Mg2HgZnSb4 (P21), temperature: 600, bands: hse06, carriers: electrons, doping: 19 / AMSET without the carriers' screening of phonons (r²SCAN's bands fitted to HSE06's, with spin-orbit coupling) / Seebeck coefficient with 10¹⁹ electrons per cm³ at 600 K by AMSET -330 μV/K / peak power factor with electrons at 600 K by AMSET 29.6 μW/(cm K²) / peak power factor with electrons at 600 K by AMSET along the best axis 32.4 μW/(cm K²) / ratio of the best axis's peak power factor with electrons at 600 K by AMSET to the worst axis's at that doping 1.2 / peak figure of merit with electrons at 600 K for an assumed lattice 1.05
Li2HgSiTe4 (I-42m, #121), temperature: 600, bands: hse06, carriers: electrons, doping: 19 / AMSET without the carriers' screening of phonons (r²SCAN's bands fitted to HSE06's, with spin-orbit coupling) / Seebeck coefficient with 10¹⁹ electrons per cm³ at 600 K by AMSET -285 μV/K / peak power factor with electrons at 600 K by AMSET 10.4 μW/(cm K²) / peak power factor with electrons at 600 K by AMSET along the best axis 12.8 μW/(cm K²) / ratio of the best axis's peak power factor with electrons at 600 K by AMSET to the worst axis's at that doping 2.3 / peak figure of merit with electrons at 600 K for an assumed lattice 0.46
K2AuBi (Cmcm), temperature: 600, bands: hse06, carriers: electrons, doping: 19 / AMSET without the carriers' screening of phonons (r²SCAN's bands fitted to HSE06's, with spin-orbit coupling) / Seebeck coefficient with 10¹⁹ electrons per cm³ at 600 K by AMSET -320 μV/K / peak power factor with electrons at 600 K by AMSET 7.0 μW/(cm K²) / peak power factor with electrons at 600 K by AMSET along the best axis 17.3 μW/(cm K²) / ratio of the best axis's peak power factor with electrons at 600 K by AMSET to the worst axis's at that doping 15.4 / peak figure of merit with electrons at 600 K for an assumed lattice 0.28
strontium platinum arsenide SrPt2As2 (P2_1/c, #14), temperature: 600, bands: hse06, carriers: electrons, doping: 19 / AMSET without the carriers' screening of phonons (r²SCAN's bands fitted to HSE06's, with spin-orbit coupling) / Seebeck coefficient with 10¹⁹ electrons per cm³ at 600 K by AMSET -379 μV/K / peak power factor with electrons at 600 K by AMSET 32.1 μW/(cm K²) / peak power factor with electrons at 600 K by AMSET along the best axis 34.4 μW/(cm K²) / ratio of the best axis's peak power factor with electrons at 600 K by AMSET to the worst axis's at that doping 1.2 / peak figure of merit with electrons at 600 K for an assumed lattice 1.08
Sn3TeSe2 (Pnma, #62), temperature: 600, bands: hse06, carriers: electrons, doping: 19 / AMSET without the carriers' screening of phonons (r²SCAN's bands fitted to HSE06's, with spin-orbit coupling) / Seebeck coefficient with 10¹⁹ electrons per cm³ at 600 K by AMSET -367 μV/K
potassium tin antimonide KSnSb (P6_3mc, #186), temperature: 600, bands: hse06, carriers: electrons, doping: 19 / AMSET without the carriers' screening of phonons (r²SCAN's bands fitted to HSE06's, with spin-orbit coupling) / Seebeck coefficient with 10¹⁹ electrons per cm³ at 600 K by AMSET -363 μV/K / peak power factor with electrons at 600 K by AMSET 38.6 μW/(cm K²) / peak power factor with electrons at 600 K by AMSET along the best axis 43.3 μW/(cm K²) / ratio of the best axis's peak power factor with electrons at 600 K by AMSET to the worst axis's at that doping 1.5 / peak figure of merit with electrons at 600 K for an assumed lattice 1.19
barium thorium phosphide BaThP2 (R-3m, #166), temperature: 600, bands: hse06, carriers: electrons, doping: 19 / AMSET without the carriers' screening of phonons (r²SCAN's bands fitted to HSE06's, with spin-orbit coupling) / Seebeck coefficient with 10¹⁹ electrons per cm³ at 600 K by AMSET -341 μV/K / peak power factor with electrons at 600 K by AMSET 17.5 μW/(cm K²) / peak power factor with electrons at 600 K by AMSET along the best axis 18.0 μW/(cm K²) / ratio of the best axis's peak power factor with electrons at 600 K by AMSET to the worst axis's at that doping 1.0 / peak figure of merit with electrons at 600 K for an assumed lattice 0.63
KNa3InGa3BiSb15 (Pm, #6) / AMSET without the carriers' screening of phonons (r²SCAN's bands fitted to HSE06's, with spin-orbit coupling) / Seebeck coefficient with 10¹⁹ electrons per cm³ at 600 K by AMSET -359 μV/K / rate at which polar phonons scatter electrons in the pure crystal at 600 K 55.7 per ps / share of polar phonons in the pure crystal's scattering of electrons at 600 K 78 % / conductivity with 10¹⁹ electrons per cm³ at 600 K by AMSET 83 S/cm
SbSe (P2_1/m, #11), temperature: 600, bands: hse06, carriers: electrons, doping: 19 / AMSET without the carriers' screening of phonons (r²SCAN's bands fitted to HSE06's, with spin-orbit coupling) / Seebeck coefficient with 10¹⁹ electrons per cm³ at 600 K by AMSET -313 μV/K / peak power factor with electrons at 600 K by AMSET 21.0 μW/(cm K²) / peak power factor with electrons at 600 K by AMSET along the best axis 52.3 μW/(cm K²) / ratio of the best axis's peak power factor with electrons at 600 K by AMSET to the worst axis's at that doping 13.0 / peak figure of merit with electrons at 600 K for an assumed lattice 0.56
LiBa6ScTe4S6 (P-3), temperature: 600, bands: hse06, carriers: electrons, doping: 19 / AMSET without the carriers' screening of phonons (r²SCAN's bands fitted to HSE06's, with spin-orbit coupling) / Seebeck coefficient with 10¹⁹ electrons per cm³ at 600 K by AMSET -429 μV/K / peak power factor with electrons at 600 K by AMSET 34.3 μW/(cm K²) / peak power factor with electrons at 600 K by AMSET along the best axis 103.0 μW/(cm K²) / ratio of the best axis's peak power factor with electrons at 600 K by AMSET to the worst axis's at that doping 1000 / peak figure of merit with electrons at 600 K for an assumed lattice 1.28
Ti-Au-Tl compound TiAuTl (F-43m, #216), temperature: 600, bands: hse06, carriers: electrons, doping: 19 / AMSET without the carriers' screening of phonons (r²SCAN's bands fitted to HSE06's, with spin-orbit coupling) / Seebeck coefficient with 10¹⁹ electrons per cm³ at 600 K by AMSET -456 μV/K / peak power factor with electrons at 600 K by AMSET 86.3 μW/(cm K²) / peak power factor with electrons at 600 K by AMSET along the best axis 86.3 μW/(cm K²) / ratio of the best axis's peak power factor with electrons at 600 K by AMSET to the worst axis's at that doping 1.0 / peak figure of merit with electrons at 600 K for an assumed lattice 2.17
thallium copper hafnium telluride TlCuHfTe3 (P2_1/m, #11), temperature: 600, bands: hse06, carriers: electrons, doping: 19 / AMSET without the carriers' screening of phonons (r²SCAN's bands fitted to HSE06's, with spin-orbit coupling) / Seebeck coefficient with 10¹⁹ electrons per cm³ at 600 K by AMSET -435 μV/K / peak power factor with electrons at 600 K by AMSET 21.4 μW/(cm K²) / peak power factor with electrons at 600 K by AMSET along the best axis 41.9 μW/(cm K²) / ratio of the best axis's peak power factor with electrons at 600 K by AMSET to the worst axis's at that doping 5.8 / peak figure of merit with electrons at 600 K for an assumed lattice 0.67